Calculated properties

According to DFT-PBEsol, BaPbHfZrO6 [Pmmm, orthorhombic] (remark: doubtful) has a mean electron mass of 0.65 m_e.
At the WC level, In2B3N3P2 [Cm, monoclinic] (at a pressure of 5 GPa) shows a mean electron mass of 0.47 m_e.
At the rev-vdW-DF2 level, NaSb2NbO6 [P4mm, tetragonal] (at a pressure of 2 GPa) shows a mean electron mass of 0.55 m_e.
According to WC, 4H-silicon carbide has a mean electron mass of 0.35 m_e. In the lab, SiC (P63mc) shows an electron mass of 0.36 m_e (4H, conductivity).
At the DFT-PBE level, ordered In0.25Sc0.75N [P-6m2, hexagonal] (sheared by +0.75% between the [11-20] and [0001] axes) shows a mean electron mass of 0.25 m_e.
At the WC level, pyrophanite (manganese titanate) (remark: not the ground state) shows a mean electron mass of 1.93 m_e.
At the revPBE level, ordered Sn0.1Si0.9 [I-4, tetragonal] (remark: doubtful) shows a mean electron mass of 0.27 m_e.
According to rev-vdW-DF2, Zn2HfGeO6 [R3] (at 4 GPa) has a mean electron mass of 0.31 m_e.
According to DFT-PBE, a two-dimensional (2D) nanosheet of germanium monosulfide (remark: doubtful) has a mean electron mass of 0.29 m_e.
At the DFT-r2SCAN level, La2ScAlO6 [P4/mmm, tetragonal] shows a mean electron mass of 0.64 m_e.
According to PBE+SOC, ZrSnC2 [P-4m2, tetragonal] has a mean electron mass of 0.31 m_e.
At the PBE+D3(BJ) level, MoCrO6 [Pm, monoclinic] (remark: doubtful) shows a mean electron mass of 3.30 m_e.
At the DFT-PBEsol level, cubic aluminum phosphide (+1.6% (110) biaxial strain) (remark: doubtful) shows a mean electron mass of 0.32 m_e.
According to DFT-PBEsol, LuAP [R3c, rhombohedral] (-0.8% (0001) biaxial strain) has a mean electron mass of 0.39 m_e.
At the DFT-PBEsol level, ordered Hf0.5Ti0.5SiO4 [Pmmm, orthorhombic] (-3% (010) biaxial strain) shows a mean electron mass of 0.72 m_e.
According to PBE+D3(BJ), Mg2CaHgO4 [R3m, rhombohedral] (at a pressure of 10 GPa) has a mean electron mass of 0.40 m_e.
According to PBEsol+D3, ordered Ga0.5Al0.5P [Cm, monoclinic] (uniaxial [010] strain of -1.2%) (remark: doubtful: the k-points may have missed a band edge, or a crossing of bands) has a mean electron mass of 0.34 m_e.
According to vdW-DF-cx, BaH2GeO4 [I-42d] (on the lattice of SrH2GeO4) has a mean electron mass of 0.43 m_e.
According to DFT-PBE, NaScHf2O6 [I-42m, tetragonal] (at a pressure of 8 GPa) (remark: doubtful) has a mean electron mass of 3.93 m_e.
According to DFT-PBE, Ca2HfSnO6 [Fm-3m, cubic] has a mean electron mass of 0.36 m_e.
According to DFT-PBEsol, TaNb2VO10 [Pm, monoclinic] (at a pressure of 12 GPa) (remark: doubtful) has a mean electron mass of 2.09 m_e.
At the DFT-r2SCAN level, Pb2Cd2SnSe5 [R3m] shows a mean electron mass of 0.17 m_e.
According to r2SCAN+D4, a two-dimensional (2D) nanosheet of Sb2Se2Te (in-plane uniaxial ε = +0.75%, ⊥ shortest lattice translation) has a mean electron mass of 0.12 m_e.
According to DFT-PBEsol, Hf2SnO6 [P-3m1] has a mean electron mass of 0.58 m_e.